First-principles data

According to r²SCAN on HSE06 geometries, a vanadium-for-Si substitution in beta-trisilicon tetranitride (charge -2, spin 3/2, about Cs symmetry, nucleus: N with 2 Si at 1.63 to 1.65 Å and 1 V at 1.98 Å, 1.98 Å from the atom with the most spin, mean of 2 alike) (remark: in a test radical the isotropic part was over 25% off the all-electron value) has a ¹⁴N isotropic hyperfine coupling constant of -2.12 MHz and a nitrogen-14 anisotropic hyperfine parameter (A∥ − a)/2 of 0.33 MHz.

At the PBEsol on HSE06 geometries level, a defect pair of an Al-for-Si substitution and a P-for-Si substitution (Al_{Si}–P_{Si}) in sinoite (disilicon dinitride oxide) (charge +1, spin 1/2, about C1 symmetry, nucleus: N with 2 Si at 1.76 to 1.77 Å and 1 Al at 1.92 Å, with the most spin) shows a ¹⁴N isotropic hyperfine coupling constant of 10.2 MHz, a nitrogen-14 anisotropic hyperfine parameter (A∥ − a)/2 of 20.8 MHz, a ¹⁴N nuclear quadrupole coupling constant of 1.78 MHz and a site spin magnetisation (Voronoi-cell integration) of 0.448 electrons.

At the HSE06 hybrid DFT level, a defect pair of a Ca-for-Al substitution and a Ge-for-Al substitution (Ca_{Al}–Ge_{Al}) in aluminium nitride (charge -1, spin 1/2, about C1 symmetry, nucleus: N with 3 Al at 1.86 to 1.87 Å and 1 Ge at 1.97 Å, 1.97 Å from the atom with the most spin) (remark: this charge is never the stable one) shows a ¹⁴N isotropic hyperfine coupling constant of 69.9 MHz, a nitrogen-14 anisotropic hyperfine parameter (A∥ − a)/2 of 7.06 MHz, a ¹⁴N nuclear quadrupole coupling constant of 1.22 MHz, an electric field gradient asymmetry parameter of 0.67, a site spin magnetisation (Voronoi-cell integration) of 0.154 electrons and an atomic s spin population ρ_s (PAW sphere) of 0.023 electrons.

According to HSE06 hybrid DFT, Cu on B's site in BN (F-43m) (charge 0, spin 1, about C2v symmetry, nucleus: N with 3 B at 1.49 to 1.53 Å and 1 Cu at 1.79 Å, 1.79 Å from the atom with the most spin, mean of 2 alike) has a ¹⁴N isotropic hyperfine coupling constant of 3.19 MHz, a nitrogen-14 anisotropic hyperfine parameter (A∥ − a)/2 of 3.48 MHz, a ¹⁴N nuclear quadrupole coupling constant of -1.53 MHz, an electric field gradient asymmetry parameter of 0.05, a site spin magnetisation (Voronoi-cell integration) of 0.129 electrons and an atomic s spin population ρ_s (PAW sphere) of 0.004 electrons.